| Compound | Space group | System | Functional | Remark | Result |
|---|---|---|---|---|---|
| hafnium digermanide (HfGe$_2$) | - | film, in (001) orientation,, about 9 Å thick, with lutetium in place of the outermost hafnium | DFT (PBE) | - | mean density of states in a window of roughly ±0.2 eV centred on E$_F$ 0.503 states/eV per atom |
| NbC | F-43m | (110) surface, 5.1 Å film | DFT (PBEsol) | - | mean density of states in a window of roughly ±0.2 eV centred on E$_F$ 0.568 states/eV per atom |
| MnCoAl$_2$ | - | film, in (110) orientation,, about 8 Å thick, with tin in place of the outermost aluminum | DFT (PBEsol) | - | mean density of states in a window of roughly ±0.2 eV centred on E$_F$ 0.726 states/eV per atom; electron spin polarization in an energy window around E$_F$ 4.11 %; largest single-site spin moment (m$_{max}$) 2.392 μ_B |
| half-Heusler LiInSn | F-43m | (110) surface, 9.4 Å film | DFT (PBEsol) | doubtful | mean density of states in a window of roughly ±0.2 eV centred on E$_F$ 0.076 states/eV per atom |